Crystal; Case; Theory; Remark; Reaction energy for La doping that consumes hexagonal La2O3 and yields monoclinic HfO2 [eV per La]
a free-standing (111) film of 6 cation layers cut from polar orthorhombic (Pca21) HfO2; polar axis c, 1×2 cell, with 2 × (OH⁻ added on the positive face and H⁺ added on the negative face), doped with 2 La for Hf and 1 O vacancy per 90 Å² cell, dopants in the middle layers; LDA on r2SCAN+rVV10 geometries; not checked against measurements; 0.548